DFT results

A15 niobium-germanium (space group Pm-3n), point defect Na_Nb, 1/24 substitution; SCAN+rVV10 (remark: doubtful: it includes the strain energy of another functional's geometry); substitution energy 2.33 eV
Al4N3P (space group Cmc21), C substituting for N (site 1 of 2), 1 in 18; GGA-PBEsol; substitution energy 3.72 eV
ordered InP0.75Sb0.25 (space group Pmm2), point defect Pb_In (next to 2 P and 2 Sb), 1/16 substitution; MS1 (remark: doubtful: it includes the strain energy of another functional's geometry); substitution energy 1.25 eV
enargite-type copper selenophosphate, point defect I_Se (site 3 of 3), 1/16 substitution; GGA-PBEsol; substitution energy 0.60 eV